Computed values

| compound | theory | remark | result |
|---|---|---|---|
| tetragonal AlGaAs2(112) [zincblende (110)] on top of tetragonal AlInP2(112) [zincblende (110)], coincidence cell 2 | r²SCAN+rVV10 | not checked against measurements | hole barrier from AlGaAs2 into AlInP2 0.37 eV; electron barrier from AlInP2 into AlGaAs2 -0.06 eV |
| Ni2In/GaSb(100) contact | r²SCAN with HSE06 band edges | this method failed its lab check | ΦBn 0.34 eV; ΦBp 0.20 eV |
| hexagonal TaB2(10-11)/cubic LaZn(110) interface | r²SCAN+rVV10 | - | work of separation 2.54 J/m^2; minimum interfacial distance 2.26 Å; work function difference (TaB2 minus LaZn) 1.42 eV |
| junction between AlGaN (Al content 43.75%) and AlGaN (Al content 75%) on a (0001) AlN substrate | HSE06+SOC | - | electron barrier from Al0.4375Ga0.5625N into Al0.75Ga0.25N 0.428 eV; calculated Eg(Al0.4375Ga0.5625N) 4.265 eV; calculated Eg(Al0.75Ga0.25N) 5.042 eV |
| B2 HoRh(100)/tetragonal TiAl3(001) interface | r²SCAN+rVV10 | - | work of separation 4.18 J/m^2; minimum interfacial distance 2.37 Å; work function difference (HoRh minus TiAl3) -0.23 eV |
| a-HfSiO4 with a crystalline NiPd metal gate, with 7 O/nm² at the interface | DFT (r2SCAN) | a learned potential made the glass | work function of the separated electrode 5.752 eV; work of separation with slabs frozen at the interface geometry 1.225 J/m^2 |
| hexagonal Tb(10-10)/cubic CdS(110) interface | r²SCAN+rVV10 | - | minimum interfacial distance 2.62 Å; interface dipole (ID) -0.97 eV |
| delafossite PtCoO2(01-12)/cubic TiCoSb(110) Schottky contact | r²SCAN+rVV10 with HSE06 band edges | this method failed a lab check: a barrier's change between two metals on one substrate | ΦBn 0.46 eV; ΦBp 0.94 eV |
| tetragonal SrNb4O6(001)/tetragonal BaHfN2(001) interface | r²SCAN+rVV10 | this method failed a lab check: work of separation | work of separation 2.85 J/m^2 |
| a-HfO2 with a Ni3Pt metal gate | DFT (r2SCAN) | a learned potential made the glass | work function of the separated electrode 4.519 eV; work of separation with slabs frozen at the interface geometry 1.905 J/m^2 |
| L12 VRh3(100)/cubic PbTiO3(100) interface | r²SCAN+rVV10 | this method failed a lab check: work of separation | work of separation 3.41 J/m^2 |
| HfMo2/α-Ga2O3(0001) contact | DFT (r2SCAN) | - | interfacial energy γ -3.01 J/m^2 |
| tetragonal Cu2CdSnS4(001) on top of hexagonal InN(10-10) | r²SCAN+rVV10 with HSE06 band edges | - | hole barrier from Cu2CdSnS4 into InN 0.31 eV; electron barrier from InN into Cu2CdSnS4 0.70 eV |
| junction between AlGaN (Al content 56.25%) and AlGaN (Al content 37.5%) on a (0001) GaN substrate | HSE06+SOC | - | electron barrier from Al0.5625Ga0.4375N into Al0.375Ga0.625N -0.209 eV; calculated Eg(Al0.5625Ga0.4375N) 4.217 eV; calculated Eg(Al0.375Ga0.625N) 3.881 eV |
| ZrZn/β-Ga2O3(001) contact | r²SCAN with HSE06 band edges | this method failed its lab check | ΦBn -0.02 eV; ΦBp 4.21 eV |
| 1L-MoS2 covered by a-SnO2 | dielectric-dependent PBE0 | a learned potential made the glass; this method failed its lab check | calculated band-gap energy of the gate insulator 2.889 eV |